Calculated properties

1. low-density non-crystalline InGaZnO₄ (mass density 4.75 g/cm³), Ga atom (bonded to 4 O; 3.46 Å from the defect) at an O vacancy holding two H (charge 0; as two H on metals; the missing O was bonded to 1 In and 3 Zn; nearest metals Zn at 1.9 Å, In at 2.0 Å, Zn at 2.1 Å, Zn at 2.9 Å and Zn at 3.1 Å): HSE06 on r2SCAN geometries (remark: such values missed their lab check; a learned potential made the glass; the sign means little, as η is near 1) ⁷¹Ga C_Q 33.7 MHz